First-principles data

DFT-LDA run on VFe3 (space group I4/mmm) (remark: doubtful: it includes the strain energy of another functional's geometry) finished: E_f = 0.04 eV atom⁻¹
GGA-PBEsol run on trigonal NdAlSi2 (space group P-3m1) finished: E_f = -0.52 eV atom⁻¹
DFT-LDA run on rhombohedral TaNb5N6 (space group R3) (remark: doubtful: it includes the strain energy of another functional's geometry) finished: E_f = -1.29 eV atom⁻¹
GGA-PBEsol run on trigonal KAgPtF6 (space group P312) finished: E_f = -1.68 eV atom⁻¹
HSE06 hybrid DFT run on hexagonal palladium monogermanide (PdGe) (space group P63/mmc) finished: E_f = -0.46 eV atom⁻¹
AM05 run on cubic LiScRhSb (space group F-43m) finished: E_f = -0.86 eV atom⁻¹
GGA-PBEsol run on Ba2IrRhTa2F2 (space group P-4m2) finished: E_f = -1.08 eV atom⁻¹
SCAN+rVV10 run on InB6Sb7 (space group R3) (remark: doubtful: it includes the strain energy of another functional's geometry) finished: E_f = 0.41 eV atom⁻¹